Calculated properties

O-covered Ru(0001) at a coverage of 11.9 O atoms/nm², starting from the clean surface, 0.76 nm² slab cell by RPBE//r2SCAN+rVV10 (remark: r2SCAN+rVV10 missed its lab check on level shifts) => E_vac − EF 5.95 eV, Δφ vs. the unmodified surface 1.15 eV
molybdenum (Mo) in Im-3m, #229, freestanding (110) thin film (t = 0.89 nm), 4 monolayers by RPBE on rescaled r2SCAN geometries (remark: this method missed its lab check on elements' work functions) => electron work function 4.46 eV
an adlayer of CHC on Rh(111), 1.01 nm² cell by rev-vdW-DF2 (remark: the surface itself rearranges) => eΦ at an adsorbate coverage of 4.0 per nm² 4.66 eV, mean net charge per adsorbate from Bader analysis, coverage 4.0 per nm² -0.50 e, eΦ at an adsorbate coverage of 5.0 per nm² 4.50 eV, mean net charge per adsorbate from Bader analysis, coverage 5.0 per nm² -0.48 e, eΦ at an adsorbate coverage of 6.0 per nm² 4.31 eV, mean net charge per adsorbate from Bader analysis, coverage 6.0 per nm² -0.44 e
an adlayer of CN on Si-terminated TaSi2(10-12), 1.53 nm² cell by rev-vdW-DF2 (remark: the surface itself rearranges; may be far too high, as forms that rebuild the surface were set aside) => eΦ at an adsorbate coverage of 11.8 per nm² 7.89 eV, mean net charge per adsorbate from Bader analysis, coverage 11.8 per nm² -1.43 e
adlayer of IrCp on Ir(211), slab cell with a surface area of 1.09 nm² by rev-vdW-DF2 (remark: at best metastable in rev-vdW-DF2; a forced packing, past saturation) => eΦ at an adsorbate coverage of 4.6 per nm² 3.91 eV, mean net charge per adsorbate from Bader analysis, coverage 4.6 per nm² 0.06 e
H-covered Cu(110) at a coverage of 2.8 H atoms/nm², starting from the clean surface, 0.72 nm² slab cell by r2SCAN+rVV10 (remark: this method missed its lab check on level shifts) => E_vac − EF 4.52 eV, Δφ vs. the unmodified surface -0.03 eV
W(110) with an adlayer of N atoms, slab cell with a surface area of 1.14 nm² by rev-vdW-DF2 (remark: the surface itself rearranges; a forced packing, past saturation) => eΦ at an adsorbate coverage of 16.7 per nm² 6.80 eV, mean net charge per adsorbate from Bader analysis, coverage 16.7 per nm² -1.20 e
bare TiN(100), full inhibitor layer of methanesulfonic acid (bound by MeSO3H → CH3SO3* + ½ H2), 1.78 nm² cell, 5.6 molecules per nm² by r2SCAN+rVV10 => work function φ 4.00 eV